Calculated properties

Ni4PdCo2 (R-3m, No. 166), (11-20) facet, film 6.3 angstroms in thickness
functional: r²SCAN
surface energy: 2.11 J/m2

GeO2 (Pnma, No. 62), (1 0 0) facet, film 7.2 angstroms in thickness
functional: TASK
electron affinity: 2.94 eV

In7As5Sb2 (Cm, No. 8), neutral Va_Sb center (site 1 of 2), 42-atom simulation cell
functional: HSE
calculated gap between filled and empty levels: 0.000 eV

RuPbTeO6 (P312, No. 149), (11-20) facet, film 10.5 angstroms in thickness
functional: HSE
largest spin moment on one atom: 1.500 μB